Computed values

monoclinic MnNi$_4$Ge (#12)
functional: r²SCAN
density of electronic states g(E) within roughly 0.2 eV on either side of the Fermi level: 0.654 states/eV per atom
spin polarization around the Fermi energy: -26.21 %
maximum site-projected spin moment: 3.548 μB

Be2Mg5ZnS8 (C2)
functional: HSE06
enthalpy of mixing ΔH$_{mix}$ from the I$\bar{4}$2m end members BeZn$_3$S$_4$ and BeMg$_3$S$_4$: 1.271 meV atom⁻¹